Q: What does r2SCAN give for Ir2Si (Fm-3m, no. 225)?
A: The density of states within about 0.4 eV of the Fermi level is 0.749 states/eV per atom.

Q: What does r2SCAN give for TiRuFeGe (F-43m, no. 216)?
A: The lattice constant a is 5.907 Å.

Q: What does r2SCAN+D3(BJ) give for Ni2CuTe6 (C2/m, no. 12)?
A: The mean distance from Te to its 3 nearest neighbours is 2.608 Å.

Task: estimate the HSE06 result for TiVCrMn (P4mm, no. 99) (remark: doubtful: it includes the strain energy of another functional's geometry).
Answer: formation energy 0.55 eV/atom

Q: What does PBEsol give for RbCaCl3 (100) (P4/mbm, no. 127) (11.1-Å-thick slab)?
A: The surface energy is 0.26 J/m2.

Q: What does MACE-MPA-0 (machine-learned potential) give for Ta3NbCo8Ga4 (Pm-3m, no. 221)?
A: The volume is 13.0 Å³/atom.

Task: estimate the HSE06 result for Ta_Zr in LaZrSi (P4/nmm, no. 129) (1 out of 8).
Answer: density of states within about 0.4 eV of the Fermi level 0.812 states/eV per atom

Q: What does PBEsol give for Hf2Ta2NbC5 (001) (I4/mmm, no. 139) (11.2-Å-thick slab)?
A: The calculated band gap is 0.00 eV.

Q: What does HSE06 give for MgScGaSe4 (P222, no. 16)?
A: The shear modulus (Hill average) is 12.62 GPa, the Young's modulus (Hill average) is 33.80 GPa, the energy of mixing from MgSc2Se4 and MgGa2Se4 in the P-42m structure is 16.38 meV/atom, the Poisson's ratio (Hill average) is 0.339, the longitudinal speed of sound in a polycrystal is 3.642 km/s and the transverse speed of sound in a polycrystal is 1.798 km/s.

Task: estimate the rMS-RPBEl result for IrCu8 (100) (I4/mmm, no. 139) (7.6-Å-thick slab).
Answer: density of states within about 0.2 eV of the Fermi level 0.483 states/eV per atom

Task: estimate the SCAN result for Hf4Ti2OsRu (P4/mmm, no. 123).
Answer: density of states within about 0.4 eV of the Fermi level 1.068 states/eV per atom

Task: estimate the r2SCAN result for neutral V_N (site 2 of 4) in TaNb2N3 (Imm2, no. 44) (24-atom simulation cell).
Answer: mean outward shift of the defect site's first shell of neighbours 0.012 Å and largest shift of a host atom 0.021 Å

Task: estimate the HSE06 result for neutral V_Sc (next to 4 In and 8 Sc) in Sc6InGa (P4/mmm, no. 123) (32-atom simulation cell).
Answer: density of states within about 0.4 eV of the Fermi level 1.081 states/eV per atom

Q: What does r2SCAN+SOC give for S substituting for C (site 6 of 6) in Ge3Si5C6 (P1) (1 in 12)?
A: The density of states within about 0.4 eV of the Fermi level is 0.133 states/eV per atom.

Q: What does LDA give for TiPtGe2 (110) (Pmc21, no. 26) (8.9-Å-thick slab) (remark: doubtful: it includes the strain energy of another functional's geometry)?
A: The surface energy is 1.21 J/m2.

Q: What does WC give for Zn2Cu3NiSe8 (Imm2, no. 44)?
A: The density of states within about 0.4 eV of the Fermi level is 0.757 states/eV per atom.

Task: estimate the PBEsol result for a neutral N-on-Sc antisite (next to 3 C) in Sc4Ga2CN (P-3m1) (32-atom cell, from the pure elements).
Answer: formation energy 5.16 eV

Q: What does HSE06 give for a sheet of Ga8Te3Se5 (remark: doubtful)?
A: The ionization potential is 6.10 eV.

Q: What does PBEsol give for Ca3Cu2O5 (Immm, no. 71)?
A: The density of states within about 0.4 eV of the Fermi level is 0.190 states/eV per atom.

Q: What does PBEsol give for I_S (site 2 of 2) in Pb7S3Se4 (C2/m, no. 12) (1 out of 9)?
A: The calculated gap between filled and empty levels is 0.000 eV.

Q: What does PBEsol give for B_C (next to 3 Hf and 3 Zr) in Hf2Zr2C3 (P-1, no. 2) (1 out of 12)?
A: The density of states within about 0.4 eV of the Fermi level is 0.343 states/eV per atom.

Task: estimate the r2SCAN result for I_S (site 2 of 2) in a sheet of W3MoS4Te4 (1 out of 12) (remark: doubtful).
Answer: work function 4.05 eV

Task: estimate the rev-vdW-DF2 result for Ge4BiSb3S4Te6 (Cm, no. 8) (remark: doubtful).
Answer: electron effective mass 0.24 m_e

Task: estimate the PBEsol result for Bi_Te (site 5 of 6) in Cd3Zn5Te8 (Pmm2, no. 25) (1 out of 16) (remark: doubtful).
Answer: substitution energy 1.70 eV